Computed values

C replacing Si (CSi) in β-Si3N4 (C1 geometry, q = -2) was studied in PBEsol at r²SCAN's lattice (remark: the defect has a further local mode, which wasn't calculated), where its average C–N bond length over 3 bonds to the defect C equals 1.500 Å.
C on Al's site in wurtzite AlN (P63mc) (charge -1, Cs symmetry) was studied in HSE06 at r²SCAN's lattice, where its average C–N bond length over 3 bonds to the defect C equals 1.574 Å.